Calculations on O6 Pa1 Rb2 Ta1 in Fm3̄m with r2SCAN+U yield a shear modulus of 90.4 GPa and a Young's modulus of 230 GPa. With r2SCAN, we obtain for ScPt2Sn in P63/mmc a shear modulus of 52.6 GPa and a Young's modulus of 142 GPa. Calculations on As2 Ni1 Ti2 in P6₃/mmc with PBE yield a shear modulus of 57 GPa and a Young's modulus of 150 GPa. Calculations on palladium(III) oxide in R3̄c with PBE yield a shear modulus of 26 GPa and a Young's modulus of 75 GPa. With r2SCAN, we obtain for HgCd(SCN)4 in I-4 a shear modulus of 5 GPa and a Young's modulus of 12 GPa. With r2SCAN+rVV10, we obtain for PbB2O3F2 in P-3 a shear modulus of 38 GPa and a Young's modulus of 96 GPa. With r2SCAN, we obtain for iron disilicide in P4/mmm a shear modulus of 140 GPa and a Young's modulus of 340 GPa. In the lab, FeSi2 (Cmce) shows a Young's modulus of 205 GPa. Calculations on Cs2MnSnTe4 in Fddd with r2SCAN+rVV10 yield a shear modulus of 6 GPa and a Young's modulus of 16 GPa.